Computed values

With RPBE on r2SCAN geometries, we obtain for diffusion of interstitial iridium in Ti2CN (space group I41/amd) (an ordered alloy) (remark: not checked against measurements) a migration barrier (along [100]) of 0.67 eV, a migration barrier (in all three dimensions) of 1.09 eV and a solution energy at the highest saddle (against bulk Ir) of 9.70 eV.
With r2SCAN on r2SCAN+rVV10 geometries, we obtain for a vacuum-separated HfO2 (001) slab containing 6 cation planes and constructed from the non-centrosymmetric orthorhombic structure (space group Pca2_1) (polar axis c, with 3 H2O taken up on each face per 26 Å² cell, faces named by its polarization as cut) (remark: not checked against measurements; the film left that phase as it relaxed, and what it became depends on the search) an excess energy per surface area (mean of both faces, relative to the crystal and free H2O at 0 K) of -0.540 J/m² and an energy relative to the bulk monoclinic (P21/c) phase and free H2O at 0 K of -85.4 meV per cation.
Calculations on diffusion of interstitial nitrogen in vanadium disilicide (space group P6222) (in the fastest direction, within the (001) plane) with r2SCAN+rVV10 + harmonic transition-state theory on rescaled r2SCAN geometries and vibrations (remark: not checked against measurements) yield a log10 of the diffusivity in m²/s (100 °C) of -17.2, a log10 of the diffusivity in m²/s (400 °C) of -12.5, a log10 of the diffusivity in m²/s (800 °C) of -10.3, an activation energy of diffusion (Arrhenius slope at 400 °C) of 0.79 eV and a log10 of the diffusion prefactor D0 in m²/s (400 °C) of -6.6.
Calculations on the surface reaction HCOO_ads → HCO_ads + O_ads on single-crystal Pt(111) with r2SCAN+rVV10//rev-vdW-DF2 (remark: not checked against measurements) yield a reaction energy (each species adsorbed separately) of 0.73 eV.